| compound | system | method | remark | result |
|---|---|---|---|---|
| Q³ α-cristobalite SiO₂(101) surface (4.9 SiOH nm⁻²) | band of the Si-O stretch of OH bonded to Si (mixed with the bend of OH bonded to Si; motion of the slab's own bonds; 5 modes per cell) at the reacting site after the step Hf-O-H* + AlMe3 → Hf-O-AlMe2* + CH4 (earlier: HfCl4 binds at O-H and loses Cl as HCl, then H2O replaces the grafted group's Cl with OH, releasing HCl (three times)), 1.6 nm² surface cell | rev-vdW-DF2 | the product may have lower forms | average length of the bonds undergoing the stretching vibration 1.630 Å |
| NH₂/NH-terminated β-Si₃N₄(0001) (6.0 NH₂ nm⁻², 6.0 NH nm⁻²) | band of the antisymmetric B-H stretch of BH2 bonded to B and N (2 modes per cell) at the reacting site after the step N-H* + B2H6 → N-B2H5* + H2, 1.5 nm² surface cell | r²SCAN+rVV10 | the product may have lower forms | average length of the bonds undergoing the stretching vibration 1.199 Å; Cartesian interatomic force constant along the bond 20.3 eV/Å² |